yttrium scandium indium nitride YSc$_{2}$In$_{3}$N$_{6}$ [P4/mmm], neutral In vacancy defect (site 2 of 2), 48 atoms per supercell, pure elements as reference by PET-OMat-S (machine-learned potential) → defect formation enthalpy ΔH$_{f}$ 3.59 eV
Y-Zr-Mo compound YZrMo$_{4}$ [F$\bar{4}$3m], neutral antisite Y on the Zr sublattice, 24 atoms per supercell, pure elements as reference by r²SCAN+D3(BJ)-ATM → defect formation enthalpy ΔH$_{f}$ 0.83 eV
magnesium mercury zinc sulfide Mg$_{2}$HgZnS$_{4}$ [P3m1], neutral S vacancy defect (next to 1 Hg and 3 Zn), 32 atoms per supercell, pure elements as reference by DFT-HSE06 (remark: doubtful: it includes the strain energy of another functional's geometry) → defect formation enthalpy ΔH$_{f}$ 2.42 eV
Ti-Mn compound TiMn$_{12}$ [C2/m], neutral Mn vacancy defect (14-fold site), 26-atom host supercell, Ti-rich regime by DFT-PBEsol → defect formation enthalpy ΔH$_{f}$ 2.90 eV
Mg4YCu2 [R-3m], neutral C interstitial, 28-atom cell, from the pure elements by DFT (LDA) (remark: doubtful: it includes the strain energy of another functional's geometry) → defect formation enthalpy ΔH$_{f}$ 1.16 eV
W-Pt compound WPt$_{5}$ [R32], neutral Pt vacancy defect (next to 10 Pt and 2 W), 24-atom host supercell, W-rich regime by SOGGA → defect formation enthalpy ΔH$_{f}$ 1.33 eV
Ba-Pd-Bi compound Ba$_{5}$Pd$_{2}$Bi [Fmmm], neutral antisite Bi on the Pd sublattice, 32 atoms per supercell, pure elements as reference by PET-OMAD-S (machine-learned potential) → defect formation enthalpy ΔH$_{f}$ -0.91 eV
HIOPb [C2/m], neutral I vacancy defect, 32 atoms per supercell, pure elements as reference by rVV10 → defect formation enthalpy ΔH$_{f}$ 3.11 eV
Ni6ZnGa8 [R-3], neutral Ga interstitial, 30-atom cell, from the pure elements by r²SCAN+rVV10 → defect formation enthalpy ΔH$_{f}$ 0.57 eV
Ba-Cu-Zn-Al compound BaCuZnAl [R3m], neutral interstitial H atom, 32 atoms per supercell, pure elements as reference by r²SCAN+D3(BJ) → defect formation enthalpy ΔH$_{f}$ -0.80 eV
Ga6P2AsSb3 [P1], neutral Ga vacancy (site 6 of 6), 24-atom cell, from the pure elements by DFT-HSE06 (remark: doubtful: it includes the strain energy of another functional's geometry) → defect formation enthalpy ΔH$_{f}$ 3.06 eV
Ga2Al4As3Sb3 [Pm], neutral As vacancy (site 2 of 3), 24-atom cell, from the pure elements by DFT-HSE06 (remark: doubtful: it includes the strain energy of another functional's geometry) → defect formation enthalpy ΔH$_{f}$ 3.92 eV
Co$_{7}$Ge$_{2}$PdSi$_{2}$ [Pm], neutral interstitial B atom, 24 atoms per supercell, pure elements as reference by MACE-MPA-0 (machine-learned potential) → defect formation enthalpy ΔH$_{f}$ 0.96 eV
InGa5Sb6 [P3m1], neutral In-on-Ga antisite (site 1 of 5), 48-atom cell, from the pure elements by r²SCAN+D3(BJ)-ATM+SOC (remark: doubtful: it includes the strain energy of another functional's geometry) → defect formation enthalpy ΔH$_{f}$ 0.03 eV
Ba2SrHf2O7 [I4/mmm], neutral Hf vacancy, 24-atom cell, from the pure elements by r²SCAN+D3(BJ)-ATM (remark: doubtful: it includes the strain energy of another functional's geometry) → defect formation enthalpy ΔH$_{f}$ 17.39 eV
Al$_{5}$As$_{4}$GaSb$_{2}$ [P2], neutral As vacancy defect (site 1 of 3), 24 atoms per supercell, pure elements as reference by r²SCAN+D4 → defect formation enthalpy ΔH$_{f}$ 4.13 eV
Y-Pd-Au-Ga compound Y$_{2}$PdAu$_{3}$Ga$_{4}$ [P$\bar{4}$m2], neutral antisite Au on the Y sublattice, 30 atoms per supercell, pure elements as reference by optPBE-vdW (remark: doubtful: it includes the strain energy of another functional's geometry) → defect formation enthalpy ΔH$_{f}$ 3.00 eV
hafnium titanium vanadium nitride HfTi$_{2}$VN$_{4}$ [P4mm], neutral antisite vanadium on the Hf sublattice, 32 atoms per supercell, pure elements as reference by DFT-r2SCAN (remark: doubtful: the cells may be in different spin or electronic states, so their differences needn't come from the stated change) → defect formation enthalpy ΔH$_{f}$ 0.09 eV
Mn-Sn compound MnSn$_{4}$ [Fmmm], neutral Mn self-interstitial, 30-atom host supercell, Mn-rich regime by SevenNet-0 (machine-learned potential) → defect formation enthalpy ΔH$_{f}$ 0.63 eV
strontium nickel copper phosphide Sr$_{2}$NiCuP$_{2}$ [P$\bar{6}$m2], neutral P self-interstitial, 24 atoms per supercell, pure elements as reference by DFT-PBEsol → defect formation enthalpy ΔH$_{f}$ 0.78 eV
Sc3InAl4N8 [Cm], neutral In-on-Sc antisite (site 3 of 3), 32-atom cell, from the pure elements by DFT-PBEsol → defect formation enthalpy ΔH$_{f}$ 4.92 eV
Ru-Rh-Co-Al compound Ru$_{2}$RhCo$_{3}$Al$_{6}$ [Pm], neutral antisite Al on the Ru sublattice (site 1 of 2), 36 atoms per supercell, pure elements as reference by DFT-r2SCAN → defect formation enthalpy ΔH$_{f}$ 1.43 eV
MgS$_{5}$SeZn$_{5}$ [Pm], neutral S vacancy defect (site 2 of 5), 24 atoms per supercell, pure elements as reference by DFT-HSE06 → defect formation enthalpy ΔH$_{f}$ 4.06 eV
Al$_{3}$AsInSb$_{3}$ [Amm2], neutral antisite Al on the In sublattice, 32 atoms per supercell, pure elements as reference by DFT-HSE06 (remark: doubtful: it includes the strain energy of another functional's geometry) → defect formation enthalpy ΔH$_{f}$ -0.18 eV